First-principles data

LDA run on (010)-oriented α-HGaO2 surface in No. 62, 6.0 Å film finished: EA = 4.84 eV
PBE+D3(BJ) run on ordered CdI1.5Cl0.5 in No. 166, neutral Cd interstitial, 24-atom cell, from the pure elements finished: formation energy = 1.32 eV
MACE-MPA-0 (machine-learned potential) run on CrHf2CN2 in P3m1, neutral Hf vacancy (next to 3 C and 3 N), 24-atom cell, from the pure elements finished: formation energy = 3.78 eV
PBEsol run on LiSbO3 in R-3, (11-20) surface, 10.4 Å film finished: EA = 5.08 eV
PBEsol run on TiO2, (110) film, about 12 Å thick, with S for the outermost O finished: average nearest-neighbor distance = 1.944 angstrom, geometric thickness (center to center of the outermost atoms) = 12.00 angstrom, first-neighbor distance from a substitutional site to the film's host atoms = 2.245 angstrom
PBE+D3(BJ) run on ordered Mg0.5Cd0.5Cl2 in No. 12 finished: mean atomic volume = 23.6 Å³/atom
revPBE+D3 run on (100)-oriented ordered HgSe0.4Te0.6 surface in No. 44, 4.6 Å film finished: theoretical lowest direct bandgap = 1.681 eV
PBEsol run on AlAs, (10-10) film, about 14 Å thick, with N for the outermost As finished: average nearest-neighbor distance = 2.253 angstrom, geometric thickness (center to center of the outermost atoms) = 9.957 angstrom, first-neighbor distance from a substitutional site to the film's host atoms = 1.814 angstrom
PBEsol run on ordered Hf0.5Ti0.5O2 in No. 4, neutral Ti on the Hf site, 24-atom cell, from the pure elements (remark: doubtful) finished: formation energy = 1.63 eV
r²SCAN run on LiYGa4 in No. 187, Hf-for-Y substitution, 16.7% Hf (remark: doubtful) finished: near-Fermi-level density of states (DOS, window half-width ≈ 0.4 eV) = 0.161 states/eV per atom
PBEsol run on 4H-Ge in P63/mmc, (0001) surface, 13.4 Å film, hydrogen-capped finished: theoretical electronic band gap = 0.22 eV
PBE run on matlockite-type SrFCl in P4/nmm (remark: doubtful) finished: hole effective mass mh* harmonically averaged over directions = 1.650 m_0
PET-OMat-S (machine-learned potential) run on (10-10)-oriented δ′-NbN surface in No. 194, 7.5 Å film finished: specific surface energy = 1.61 J/m2
SevenNet-0 (machine-learned potential) run on ordered Sc0.5In0.5N in No. 31, O-for-N substitution (next to 1 In and 3 Sc), 1 in 16 finished: energy of substitution = -3.40 eV
RPBE run on (100)-oriented IrPdGe surface in No. 129, 7.7 Å film finished: near-Fermi-level density of states (DOS, window half-width ≈ 0.2 eV) = 0.675 states/eV per atom
HSE06@PBE run on (11-20)-oriented Sr2CaF6 surface in No. 164, 3.9 Å film finished: theoretical electronic band gap = 7.90 eV
r²SCAN run on (111)-oriented Ti3Ag surface in No. 221, 9.3 Å film finished: Fermi-level density of states = 1.757 states/eV per atom
PBEsol0 run on 4H-SiC, Al-for-Si substitution (site 1 of 2), under +1% of biaxial strain in the (0001) plane, 1 in 16 finished: theoretical maximum bandgap in the neighbourhood of the Fermi energy = 2.782 eV, theoretical energy gap between occupied and unoccupied states = 0.000 eV [measured: undoped SiC (4H, P63mc): band gap = 3.26 eV (indirect)]
SevenNet-0 (machine-learned potential) run on (010)-oriented HfZrCN surface in No. 11, 6.5 Å film finished: specific surface energy = 2.52 J/m2
PBE run on (110)-oriented zinc-blende BP surface, 9.6 Å film finished: ionisation energy = 5.57 eV
PBE run on TiSiC2 in No. 156, In-for-Si substitution (site 3 of 3), 16.7% In finished: theoretical energy gap between occupied and unoccupied states = 0.000 eV
MACE-MPA-0+D3(BJ) (machine-learned potential) run on FeGa3 in No. 136, neutral missing Fe atom, 32-atom cell, Ga-rich finished: formation energy = 0.69 eV
PBEsol run on Fe2Ni3, (001) film, about 13 Å thick ({110} on the underlying cubic axes), with Pt for the outermost Ni finished: net magnetic moment μ = 1.48 μB/atom
LDA run on CdSnP2 in No. 160, Sb-for-Sn substitution, 1 in 7 finished: near-Fermi-level density of states (DOS, window half-width ≈ 0.4 eV) = 0.213 states/eV per atom